Computed values

CoNi2Pd (space group Pmm2), -1.2% biaxial strain in the (010) plane / PBEsol / longest distance from Ni to its first shell of neighbours: 2.607 Å / strain normal to the (010) plane: 0.956 %
NbSi2Ti (space group Immm), +1% biaxial strain in the (001) plane, other dimensions held / optB86b-vdW / density of states within about 0.2 eV of the Fermi level: 0.480 states/eV per atom / mean Fermi velocity: 5.405 10⁵ m/s
CdGe2MgO4 (space group P4mm) / r²SCAN+rVV10 / density: 5.437 g/cm³ / mean distance to the nearest neighbour: 2.052 Å / lattice constant a: 3.835 Å / lattice constant c: 7.182 Å / mean distance from the Ge site to its 4 nearest neighbours: 2.134 Å
AlAs3Sb2 (space group I-4m2) / PBE / density of states within about 0.2 eV of the Fermi level: 0.336 states/eV per atom